Simulation summary

compound; space group; method; result
SnScF₅; Immm; HSE06; "calculated minimum direct band gap 5.12 eV; calculated band-gap energy (incl. SOC) 4.20 eV; calculated lowest direct bandgap including spin-orbit interaction 5.09 eV"
MnBiGeO₅; C2/c; r2SCAN+U; "electric field gradient V_zz at Bi -44.7 ×10²¹ V/m²; EFG asymmetry (Bi) 0.53; modulus of the bismuth nuclear quadrupole coupling e²Qq/h 457 MHz; highest nuclear quadrupole resonance frequency of bismuth 74.3 MHz; electric field gradient V_zz at Mn -1.48 ×10²¹ V/m²; EFG asymmetry (Mn) 0.63"
NiNb₂Te₆; C2/m; r2SCAN+rVV10; "absorptive part of the interband relative permittivity at 3 eV 12; absorptive part of the interband relative permittivity at 5 eV 9.3"
LaRh2Pt; R-3m; r²SCAN; "average QTAIM atomic volume of La 19.7 Å^3; average QTAIM atomic volume of Rh 17.4 Å^3; average QTAIM atomic volume of Pt 19.2 Å^3"